Task: estimate the r2SCAN+rVV10//rev-vdW-DF2 result for the reaction Ru(cymene)(tmm)(g) + 4 H2(g) → Ru(s) + 7 C2H4(g) (cymene: p-cymene, tmm: trimethylenemethane) (remark: this method missed its lab check, putting depositions too far uphill).
Answer: electronic energy of reaction 2.24 eV, Δ$_{r}$G at 200 °C, p$_{i}$ = 1 bar for every gas 0.19 eV, Δ$_{r}$G at 300 °C, p$_{i}$ = 1 bar for every gas -0.29 eV and Δ$_{r}$G at 400 °C, p$_{i}$ = 1 bar for every gas -0.76 eV

Q: What does optB88-vdW//rev-vdW-DF2 give for the reaction RhF6(g) + 3 HCOOH(g) → Rh(s) + 3 CO2(g) + 6 HF(g) (remark: this method missed its lab check, putting depositions too far uphill)?
A: The electronic energy of reaction is -7.04 eV, the Δ$_{r}$G at 200 °C, p$_{i}$ = 1 bar for every gas is -10.38 eV, the Δ$_{r}$G at 300 °C, p$_{i}$ = 1 bar for every gas is -11.04 eV and the Δ$_{r}$G at 400 °C, p$_{i}$ = 1 bar for every gas is -11.69 eV.